When the band of the C-H stretch of CH bonded to two C and two Mo (4 modes per cell) at the reacting site after the step RuCp2 → Ru(C5H5)* + C5H5* on pristine Mo(110) (1.1 nm² cell) is calculated with rev-vdW-DF2 (remark: such values missed their lab check in r2SCAN+rVV10; the product may have lower forms), the harmonic wavenumber (intensity-weighted mean) is 3048 cm-1.